crystal & symmetry & case & theory & remark & result & lab value \\
\hline
Co4InGa & P-6m2 & - & MACE-MPA-0 (machine-learned potential) & - & shear modulus (Hill average) 43.32 GPa; Young's modulus (Hill average) 119.6 GPa; elastic constant C11 265.7 GPa; elastic constant C12 170.8 GPa; elastic constant C13 76.58 GPa; elastic constant C33 325.3 GPa & - \\
LaSc2S4Br & P4/mmm & - & r²SCAN & - & shear modulus (Hill average) 16.81 GPa; Young's modulus (Hill average) 45.91 GPa; elastic constant C11 92.87 GPa; elastic constant C12 60.28 GPa; elastic constant C13 34.41 GPa & - \\
cubic strontium stannate & - & - & rigid-ion Morse (force field) & - & shear modulus (Hill average) 92.96 GPa; Young's modulus (Hill average) 232.5 GPa; elastic constant C11 288.3 GPa; elastic constant C12 88.62 GPa; elastic constant C44 88.62 GPa; Poisson's ratio (Hill average) 0.250 & - \\
HfSiC2 & P63mc & - & PET-OMAD-S (machine-learned potential) & - & shear modulus (Hill average) 53.50 GPa; Young's modulus (Hill average) 145.0 GPa; elastic constant C11 276.3 GPa; elastic constant C12 99.62 GPa; elastic constant C13 114.1 GPa; elastic constant C33 300.2 GPa & - \\
Ga₄InP₅ & No. 160 & - & GFN1-xTB (tight binding) & - & shear modulus (Hill average) 36.85 GPa; Young's modulus (Hill average) 94.19 GPa; elastic constant C11 123.2 GPa; elastic constant C12 45.33 GPa; elastic constant C13 39.63 GPa; elastic constant C33 141.5 GPa & - \\
rock-salt MgS & Fm-3m & - & r²SCAN & - & shear modulus (Hill average) 58.34 GPa; Young's modulus (Hill average) 141.2 GPa; elastic constant C11 153.8 GPa; elastic constant C12 44.68 GPa; elastic constant C44 60.99 GPa & - \\
Na3Sb & P63/mmc & on the lattice of Na3As & GGA-PBEsol & - & shear modulus (Hill average) 18.23 GPa; Young's modulus (Hill average) 47.11 GPa; elastic constant C11 74.52 GPa; elastic constant C12 30.71 GPa; elastic constant C13 13.27 GPa & - \\
NiTmAs & No. 216 & - & PET-OMat-S (machine-learned potential) & - & shear modulus (Hill average) 63.81 GPa; Young's modulus (Hill average) 160.2 GPa; elastic constant C11 206.8 GPa; elastic constant C12 60.54 GPa; elastic constant C44 58.26 GPa; Poisson's ratio (Hill average) 0.256 & - \\
zirconium oxide & No. 225 & - & vdW-DF-cx+U & - & shear modulus (Hill average) 108.8 GPa; Young's modulus (Hill average) 285.3 GPa; elastic constant C11 543.9 GPa; elastic constant C12 105.3 GPa; elastic constant C44 65.27 GPa & Young's modulus = 200 GPa (cubic, ceramic, 293 K), C11 = 410 GPa (cubic, single crystal, Y2O3-stabilised, 4-20 wt% Y2O3), C12 = 110 GPa (cubic, single crystal, Y2O3-stabilised, 4-20 wt% Y2O3), C44 = 60 GPa (cubic, single crystal); ZrO2 (monoclinic, P21/c): shear modulus = 97 GPa (polycrystal, extrapolated to zero porosity) \\
AlGaAsSb & No. 156 & - & GGA-PBEsol & doubtful & shear modulus (Hill average) 29.50 GPa; Young's modulus (Hill average) 75.93 GPa; elastic constant C11 97.76 GPa; elastic constant C12 45.68 GPa; elastic constant C13 29.80 GPa; elastic constant C33 129.4 GPa & - \\
TaSiC₂ & No. 6 & - & PET-OMat-S (machine-learned potential) & - & shear modulus (Hill average) 72.07 GPa; Young's modulus (Hill average) 192.6 GPa; Poisson's ratio (Hill average) 0.336; longitudinal speed of sound in a polycrystal 6.110 km/s; transverse speed of sound in a polycrystal 3.038 km/s; elastic Debye temperature 438.6 K & - \\
Ge3Si7 & Cm & - & SevenNet-0 (machine-learned potential) & - & shear modulus (Hill average) 37.64 GPa; Young's modulus (Hill average) 97.28 GPa; Poisson's ratio (Hill average) 0.292; Vickers hardness (empirical estimate) 5.684 GPa; longitudinal speed of sound in a polycrystal 6.298 km/s; transverse speed of sound in a polycrystal 3.413 km/s & - \\
In₂Sc₃N₅ & No. 166 & - & PET-OMAD-S+D3(BJ) (machine-learned potential) & - & shear modulus (Hill average) 130.2 GPa; Young's modulus (Hill average) 320.5 GPa; elastic constant C11 390.6 GPa; elastic constant C12 111.8 GPa; elastic constant C13 102.1 GPa; elastic constant C33 375.7 GPa & - \\
CaMnNiP2 & I-4m2 & - & SevenNet-0 (machine-learned potential) & doubtful: it relaxed to a cell whose proportions differ from the given one's by over 8% & shear modulus (Hill average) 62.13 GPa; Young's modulus (Hill average) 160.0 GPa; elastic constant C11 212.9 GPa; elastic constant C12 94.30 GPa; elastic constant C13 85.74 GPa; elastic constant C33 178.9 GPa & - \\
ZnCd₂S₃ & No. 119 & - & PW91 & - & shear modulus (Hill average) 21.05 GPa; Young's modulus (Hill average) 56.62 GPa; elastic constant C11 91.79 GPa; elastic constant C12 33.83 GPa; elastic constant C13 53.75 GPa & - \\
PbIr & No. 166 & - & PET-OMAD-S (machine-learned potential) & - & shear modulus (Hill average) 23.75 GPa; Young's modulus (Hill average) 67.47 GPa; energy relative to the P6/mmm structure 254.4 meV/atom; Poisson's ratio (Hill average) 0.420; longitudinal speed of sound in a polycrystal 3.175 km/s; transverse speed of sound in a polycrystal 1.177 km/s & - \\
NbKH₃ & No. 221 & - & PET-OMat-S (machine-learned potential) & - & shear modulus (Hill average) 38.30 GPa; Young's modulus (Hill average) 92.85 GPa; elastic constant C11 109.0 GPa; elastic constant C12 26.16 GPa; elastic constant C44 36.37 GPa; highest zone-centre vibration of the computed cell 1600 cm⁻¹ & - \\
CsKMnF6 & F-43m & - & MACE-MPA-0 (machine-learned potential) & - & shear modulus (Hill average) 14.02 GPa; Young's modulus (Hill average) 36.43 GPa; elastic constant C11 47.02 GPa; elastic constant C12 21.86 GPa; elastic constant C44 15.07 GPa; Poisson's ratio (Hill average) 0.299 & - \\
SnZn₂Li₆Ir₆Ge & No. 42 & - & PET-OMat-S (machine-learned potential) & - & shear modulus (Hill average) 50.82 GPa; Young's modulus (Hill average) 135.2 GPa & - \\
Zr5SiN8 & R-3m & - & PET-MAD-S 1.6 (machine-learned potential) & - & shear modulus (Hill average) 85.03 GPa; Young's modulus (Hill average) 224.5 GPa; elastic constant C11 386.1 GPa; elastic constant C12 147.6 GPa; elastic constant C13 124.1 GPa; elastic constant C33 321.4 GPa & - \\
lead zirconium oxide & No. 221 & at the lattice parameters of PbTiO₃ & GGA-PBEsol & - & shear modulus (Hill average) 115.9 GPa; Young's modulus (Hill average) 309.8 GPa; elastic constant C11 609.5 GPa; elastic constant C12 169.9 GPa; elastic constant C44 73.23 GPa & - \\
MgCdZrGeO6 & R3 & - & SevenNet-0 (machine-learned potential) & - & shear modulus (Hill average) 74.89 GPa; Young's modulus (Hill average) 195.1 GPa; elastic constant C11 281.5 GPa; elastic constant C12 124.7 GPa; elastic constant C13 109.0 GPa; elastic constant C33 240.6 GPa & - \\
Bi₃Sr₂Cs₅ & No. 139 & - & PET-OMat-S (machine-learned potential) & - & shear modulus (Hill average) 6.87 GPa; Young's modulus (Hill average) 17.35 GPa; elastic constant C11 21.89 GPa; elastic constant C12 8.59 GPa; elastic constant C13 7.26 GPa; elastic constant C33 20.26 GPa & - \\
Cu₂CN₂ & No. 139 & - & GGA-PBEsol & - & shear modulus (Hill average) 26.00 GPa; Young's modulus (Hill average) 72.66 GPa; elastic constant C11 145.2 GPa; elastic constant C12 76.69 GPa; elastic constant C13 111.6 GPa & - \\